{"compound": "Sr₂NiZn₃ intermetallic", "space_group": "Pmm2", "method": "r2SCAN", "stiffness matrix element C11 [GPa]": 50.8, "stiffness matrix element C12 [GPa]": 30.4, "stiffness matrix element C13 [GPa]": 29.7, "stiffness matrix element C22 [GPa]": 78.7, "stiffness matrix element C23 [GPa]": 43.5, "stiffness matrix element C33 [GPa]": 75.8}
{"compound": "CaZnAl intermetallic", "space_group": "Imm2", "method": "r2SCAN", "stiffness matrix element C11 [GPa]": 122, "stiffness matrix element C12 [GPa]": 20.0, "stiffness matrix element C13 [GPa]": 33.0, "stiffness matrix element C22 [GPa]": 93.9, "stiffness matrix element C23 [GPa]": 27.9, "stiffness matrix element C33 [GPa]": 100}
{"compound": "Cd₄GeSe₆", "space_group": "Cc", "method": "r²SCAN+rVV10", "stiffness matrix element C11 [GPa]": 60.9, "stiffness matrix element C12 [GPa]": 29.2, "stiffness matrix element C13 [GPa]": 23.1, "stiffness matrix element C22 [GPa]": 59.5, "stiffness matrix element C23 [GPa]": 24.7, "stiffness matrix element C33 [GPa]": 65.9}
{"compound": "Sr₂ZnSbP", "space_group": "P2₁/m", "method": "r²SCAN+rVV10", "stiffness matrix element C44 [GPa]": 28.1, "stiffness matrix element C55 [GPa]": 13.2, "stiffness matrix element C66 [GPa]": 25.4, "stiffness matrix element C15 [GPa]": 8.1, "stiffness matrix element C25 [GPa]": -1.1, "stiffness matrix element C35 [GPa]": 0.1}
{"compound": "Sr4Ca3Rh2", "space_group": "C2/m", "method": "r2SCAN", "stiffness matrix element C44 [GPa]": 5.5, "stiffness matrix element C55 [GPa]": 6.2, "stiffness matrix element C66 [GPa]": 20.0, "stiffness matrix element C15 [GPa]": 0.0, "stiffness matrix element C25 [GPa]": -2.8, "stiffness matrix element C35 [GPa]": 3.9}
{"compound": "KSi (potassium silicide)", "space_group": "I4₁/acd", "method": "r2SCAN", "stiffness matrix element C11 [GPa]": 31.4, "stiffness matrix element C12 [GPa]": 11.8, "stiffness matrix element C13 [GPa]": 12.0, "stiffness matrix element C33 [GPa]": 35.3, "stiffness matrix element C44 [GPa]": 12.2, "stiffness matrix element C66 [GPa]": 12.8}
{"compound": "SnAs4Te7", "space_group": "P-3m1", "method": "r²SCAN+rVV10", "stiffness matrix element C11 [GPa]": 94.3, "stiffness matrix element C12 [GPa]": 22.5, "stiffness matrix element C13 [GPa]": 23.6, "stiffness matrix element C33 [GPa]": 35.6, "stiffness matrix element C44 [GPa]": 27.8, "stiffness matrix element C14 [GPa]": 14.4}
{"compound": "Ba₃Sc₂Bi₄ intermetallic", "space_group": "C2/m", "method": "r²SCAN+rVV10", "stiffness matrix element C11 [GPa]": 37.2, "stiffness matrix element C12 [GPa]": 23.2, "stiffness matrix element C13 [GPa]": 16.0, "stiffness matrix element C22 [GPa]": 51.2, "stiffness matrix element C23 [GPa]": 13.8, "stiffness matrix element C33 [GPa]": 50.8}